First-principles data

Calculations on the (001) Ag2BaSe4Ti surface [I222] (film thickness 4.2 Å) with PBEsol yield a surface energy per unit area of 0.29 J m⁻².
With PBE, we obtain for the (100) S2TaTi surface [Imm2] (film thickness 6.6 Å) a surface energy per unit area of 1.50 J m⁻².